With r2SCAN+rVV10, we obtain for the band of the rock of GeH2 bonded to Ge (mixed with the rock of GeH2 bonded to two Ge; one mode per cell) at the reacting site after the step Ge2H6(g) → Ge2H5* + H* (at neighbouring atoms of two dimers in one row (bare Si and bare Ge)) on clean Si(001)-(2×1) surface (lateral cell size 2.4 nm²) (remark: not checked against measurements; the product may have lower forms) an IR intensity per cell with the field normal to the surface of 0.0 km/mol. Calculations on the band of the O-H stretch of hydrogen-bonded OH bonded to Ge (mixed with the O-H stretch of hydrogen-bonded OH bonded to Si; the lower in wavenumber of 2 such; one mode per cell) at the reacting site before the step Ge-O-H* + HfCl4 → Ge-O-HfCl3* + HCl (earlier: GeCl4 binds at O-H and loses Cl as HCl, then H2O replaces the grafted group's Cl with OH, releasing HCl (three times)) on alpha-cristobalite SiO2 (101) surface carrying 4.9 × 10¹⁴ single silanols/cm² (lateral cell size 1.6 nm²) with GGA-PBEsol (remark: not checked against measurements; rough, from few k-points) yield an in-plane IR intensity per cell (x + y) of 540 km/mol. With GGA-PBEsol, we obtain for the band of the symmetric N-H stretch of hydrogen-bonded NH2 bonded to Hf and Si (one mode per cell) at the reacting site before the step N-HfCl3* + N2H4 → N-HfCl2(NHNH2)* + HCl (earlier: HfCl4 binds at N-H and loses Cl as HCl) on β-Si3N4(0001) with surface densities of 6.0 nm⁻² for NH2 and 6.0 nm⁻² for NH (lateral cell size 1.5 nm²) (remark: not checked against measurements) an IR intensity per cell with the field normal to the surface of 0.0 km/mol. Calculations on the band of the bend of GeH bonded to three Ge (one mode per cell) at the reacting site after the step SiH2Cl2(g) → SiHCl2* + H* (at the two atoms of one dimer (bare Ge and bare Ge)) on clean Ge(001)-(2×1) surface (lateral cell size 2.6 nm²) with GGA-PBEsol (remark: not checked against measurements; the product may have lower forms; rough, from few k-points) yield an in-plane IR intensity per cell (x + y) of 270 km/mol. With GGA-PBEsol, we obtain for the band of the skeletal bend at CH bonded to two C and Ir (the 4th highest in wavenumber of 4 such; 2 modes per cell) at the reacting site after the step RuCp2 → Ru(C5H5)* + C5H5* on Ir(111), with a quarter layer of O in fcc hollows (2×2) (1.0 nm² cell) (remark: not checked against measurements; the product may have lower forms) an IR intensity per cell with the field normal to the surface of 0.0 km/mol. With r2SCAN+rVV10, we obtain for the band of the bend of OH bonded to two Hf (the highest in wavenumber of 5 such; one mode per cell) at the reacting site after the step O-H* + O-HfCl3* → (O)2HfCl2* + HCl (earlier: HfCl4 binds at O-H and loses Cl as HCl) on amorphous HfO2 slab bearing 6.7 OH per square nanometer of surface (lateral cell size 1.2 nm²) (remark: not checked against measurements; one small patch, and a learned potential made the glass; the product may have lower forms) an IR intensity per cell with the field normal to the surface of 52 km/mol. With r2SCAN+rVV10, we obtain for the band of the in-plane vibration of H bonded to three Mo (mixed with the up-and-down vibration of H bonded to three Mo; 2 modes per cell) at the reacting site before the step Me* + H* → CH4 (earlier: CH4 dissociates at a bond to H) on bare Mo(110) (1.1 nm² cell) (remark: not checked against measurements) an IR intensity per cell with the field normal to the surface of 0.6 km/mol. Calculations on the band of the umbrella of CH3 bonded to two Zn (mixed with the umbrella of CH3 bonded to Ga; one mode per cell) at the reacting site after the step AlMe2* → AlMe* + Me* (earlier: AlMe3 monomer dissociates at its bond to Me) on bare amorphous InGaZnO4 (lateral cell size 1.2 nm²) with GGA-PBEsol (remark: not checked against measurements; one small patch, and a learned potential made the glass; the product may have lower forms; rough, from few k-points) yield an in-plane IR intensity per cell (x + y) of 1.9 km/mol. With rev-vdW-DF2, we obtain for the band of the antisymmetric W-F stretch of F bonded to W (one mode per cell) at the reacting site before the step WF4* → WF3* + F* (earlier: WF6 dissociates at its bond to F, then the fragment gives F to the face) on bare Ru(0001) (1.0 nm² cell) (remark: not checked against measurements) an IR intensity per cell with the field normal to the surface of 0.3 km/mol.